Computed values

## trigonal ZrSc2Al9 (No. 164)
MS-B86bl results
remark: doubtful
energy of mixing from ScAl3 and ZrAl3 in the Pm-3m structure: -2.494 meV/atom

## rhombohedral La2BCl (No. 166)
MACE-MPA-0 (machine-learned potential) results
formation energy: -0.94 eV/atom

## Cd3HgSe3Te (Cm)
SOGGA11 results
volume: 33.6 Å³/atom

## Co2SbAsO2 (P21)
r²SCAN+rVV10 results
volume: 12.4 Å³/atom

## hexagonal SrIrZn (No. 187)
mBEEF results
calculated band gap: 0.00 eV

## rhombohedral Ru2NiCu (No. 166)
r²SCAN results
lattice constant a: 2.610 Å
lattice constant c: 25.35 Å
density: 10.81 g/cm³
mean distance to the nearest neighbour: 2.561 Å

## tetragonal BaLa3 (No. 123)
r²SCAN results
lattice constant a: 3.838 Å
lattice constant c: 11.34 Å
density: 5.506 g/cm³
mean distance to the nearest neighbour: 3.689 Å

## rhombohedral AlGeS2 (No. 166)
PET-OMAD-S (machine-learned potential) results
remark: without LO-TO splitting
highest zone-center phonon: 440 cm-1

## orthorhombic NbMo (No. 35)
LDA results
calculated band gap: 0.00 eV

## orthorhombic NiCu (No. 38)
HSE results
calculated band gap: 0.00 eV

## cubic HfMnRuRh (No. 216)
GGA-PBEsol results
formation energy: -0.40 eV/atom

## hexagonal Ru6GeSi2 (No. 174)
AM05 results
volume: 13.5 Å³/atom